Computed values

A Ba dopant on a Zr site (Ba_Zr) in HZO (P21, #4) (alloy with an ordered atomic arrangement) was studied in DD-RSH-CAM, where its transition level above valence band (0/-2) equals 2.28 eV and its transition level below conduction band (0/-2) equals 4.44 eV. Within DD-r2SCAN, a Sb-vacancy complex (Vac_Si–Sb_Si) in silicon (global-minimum configuration found for each charge state) (remark: the spin is unsure) is found to have a transition level above valence band (+1/0) of 0.16 eV, a pressure coefficient of the transition level's height above the valence band (+1/0) of -13 meV/GPa and a pressure coefficient of the transition level's depth below the conduction band (+1/0) of -4 meV/GPa. Within r2SCAN+rVV10 + spin-orbit coupling, Hf adatom defect on a suspended 1T-SnS2 monolayer (remark: the adatom has sunk in, nearly as a split interstitial; such values missed their lab check) is found to have a transition level above valence band (+2/+1) of 0.83 eV, a transition level below conduction band (+2/+1) of 1.13 eV and a transition level relative to the vacuum level (+2/+1) of -6.28 eV. A Tc dopant on a Mg site (Tc_Mg) in magnesium oxide (total spin moment of 1 μB in the 0 charge state and 0 μB in the -1 charge state) was studied in DFT-r2SCAN (remark: this method missed its lab check), where its transition level above valence band (0/-1) equals 4.49 eV and its transition level below conduction band (0/-1) equals 1.21 eV. A Cu dopant on a La site (Cu_La) in A-type lanthanum oxide was studied in r2SCAN with HSE06 band edges (remark: not converged with the cell's size; less sure for a partly filled d or f shell; r2SCAN misplaces the host's 4f levels; the carriers may be the host's own; a charge may not be stable; the host's gap may be too narrow; this method missed its lab check), where its transition level above valence band (+4/+3) equals 0.39 eV and its transition level below conduction band (+4/+3) equals 4.90 eV. A Re dopant on an Al site (Re_Al) in Al8SbAs7 (F-43m, #216) (ordered alloy, 16e, local environment 3As+1Sb, average bond 2.49 Å) was studied in r2SCAN with HSE06 band edges (remark: spin-orbit coupling matters here, and is left out; less sure for a partly filled d or f shell), where its transition level above valence band (+1/0) equals 0.75 eV and its transition level below conduction band (+1/0) equals 0.90 eV. Within DD-r2SCAN, the F-Be pair (F_i–Be_Si) in 4H-silicon carbide (P63mc, #186) (global-minimum configuration found for each charge state) (remark: the pair may not be bound; its two charges lie on unlike sites or axes; not checked against measurements) is found to have a transition level above valence band (-1/-3) of 2.89 eV, a pressure coefficient of the transition level's height above the valence band (-1/-3) of 4 meV/GPa and a pressure coefficient of the transition level's depth below the conduction band (-1/-3) of -1 meV/GPa. Within DFT-r2SCAN, C on O's site next to Ge on Ga's site in β-Ga2O3 (C2/m) (in its lowest form at each charge) (remark: its two charges lie on unlike sites or axes; not checked against measurements) is found to have a transition level above valence band (0/-1) of 2.68 eV, a pressure coefficient of the transition level's height above the valence band (0/-1) of 28 meV/GPa and a pressure coefficient of the transition level's depth below the conduction band (0/-1) of 17 meV/GPa. A Be-vacancy complex (Vac_C–Be_C) in carbon (Fd-3m, #227) (total spin moment of 0 μB in the 0 charge state and 1 μB in the -1 charge state) was studied in HISS (remark: this method missed its lab check), where its transition level above valence band (0/-1) equals 2.18 eV and its transition level below conduction band (0/-1) equals 3.84 eV. Within DFT-HSE06, an interstitial As atom (As_i) in rhombohedral lanthanum aluminate (remark: a lower state may be missing; the guest may have taken a host atom's site; r2SCAN misplaces the host's 4f levels; an unsure finite-size correction; the host's gap may be too narrow; this method missed its lab check) is found to have a transition level above valence band (+5/+3) of 1.77 eV and a transition level below conduction band (+5/+3) of 3.71 eV. Within DFT-HSE06, a Ti dopant on a B site (Ti_B) in cubic boron nitride (total spin moment of 1 μB in the 0 charge state and 2 μB in the -1 charge state) is found to have a transition level above valence band (0/-1) of 5.42 eV and a transition level below conduction band (0/-1) of 0.37 eV. CH substituting for Se in freestanding single-layer GaSe was studied in DFT-HSE06 (remark: such values missed their lab check), where its transition level above valence band (+1/0) equals 0.38 eV, its transition level below conduction band (+1/0) equals 2.46 eV, its transition level relative to the vacuum level (+1/0) equals -5.93 eV, its transition level above valence band (0/-1) equals 0.71 eV, its transition level below conduction band (0/-1) equals 2.14 eV and its transition level relative to the vacuum level (0/-1) equals -5.60 eV.